Calculations on Au2CdSiSe3Te (Cm) with HSE06 yield a density of 7.013 g/cm³, an average nearest-neighbor distance of 2.433 Å, an a-axis length of 8.579 Å, a b-axis lattice constant of 8.404 Å, a lattice parameter c of 7.234 Å and an angle between the a and c axes of the conventional cell of 125.3 °.